DFT results

## CuInGa4Se8 (P-42m)
PET-OMAD-S (machine-learned potential) results
volume: 24 Å³ per atom

## VCoSi (P-62m)
OFR2 results
remark: doubtful: it includes the strain energy of another functional's geometry
enthalpy of formation: -0.5 eV/atom